Calculated properties

Task: estimate the r2SCAN meta-GGA result for Si on the Al site at the (101)[010] symmetric tilt grain boundary of θ-CuAl2 (solute coverage 1.08 atoms/nm²) (remark: a lower structure of the clean boundary exists).
Answer: min. Si-Cu interatomic distance, d_min 2.47 angstrom, min. Si-Al interatomic distance, d_min 2.53 angstrom and change in grain boundary normal expansion with respect to the clean boundary -0.02 angstrom

Q: What does r2SCAN meta-GGA give for Si at the Σ3 (112)[1-10] symmetric tilt grain boundary in fcc Cu (substituting for Cu, 3.19 solute atoms per nm²)?
A: The min. Si-Cu interatomic distance, d_min is 2.40 angstrom, the Bader partial charge on the Si solute is 0.15 e and the change in grain boundary normal expansion with respect to the clean boundary is 0.10 angstrom.